First-principles data

We ran DFT (PBEsol) on Pd2CuIn in P-6m2, no. 187 (under an applied pressure of 4 GPa) and found that its mean atomic volume is 15 Å3/atom.

When Rh6PtNi in P-6m2 is calculated with DFT (PBEsol), the mean atomic volume is 13 Å3/atom.

When Ti8C5 in R-3m, no. 166 is calculated with GFN1-xTB (tight binding), the mean atomic volume is 12 Å3/atom.

We ran DFT (PBEsol) on MgZn2O3 in Cm, no. 8 (Cm configuration, 44% heteroatomic pairs) and found that its mean atomic volume is 12 Å3/atom.

When BeMn2S2Se in P3m1 is calculated with DFT (PBE) (remark: not the ground state), the mean atomic volume is 20 Å3/atom.

When In2Ga3N5 in R3m, no. 160 is calculated with MACE-MPA-0 (machine-learned potential), the mean atomic volume is 13 Å3/atom.

We ran GFN1-xTB (tight binding) on Ru7Co in Im-3m, no. 229 and found that its mean atomic volume is 14 Å3/atom.

When Pd2AuIn in Fm-3m, no. 225 is calculated with LAK, the mean atomic volume is 18 Å3/atom.

We ran SevenNet-l3i5 (machine-learned potential) on HfTaAl3C4 in P-6m2 and found that its mean atomic volume is 12 Å3/atom.

When Ta2NbWO8 in C2/m, no. 12 (-1.2% (001) biaxial strain) is calculated with DFT (PBE), the mean atomic volume is 12 Å3/atom.

When Hg2SbBr in P3m1 is calculated with MACE-MPA-0 (machine-learned potential), the mean atomic volume is 32 Å3/atom.

When SnSiO4 in Cmmm, no. 65 (+1% (010) biaxial strain) is calculated with DFT (PBEsol), the mean atomic volume is 10 Å3/atom.